formula & system & functional & remark & work of adhesion (between the h-BN and the upper CuAl2) [J/m²] \\
\hline
the Al-terminated θ-CuAl2(110) / one sheet of h-BN / Al-terminated θ-CuAl2(110) junction & listed from the bottom up, matched at 1:4:1 surface cells, strained by up to 2.2%, each crystal's close-packed rows turned from the last one's by 28° then 28°, taking the sheet's zigzag rows & rev-vdW-DF2 & the same calculation in r2SCAN missed its lab check; an idealized interface & 0.38 \\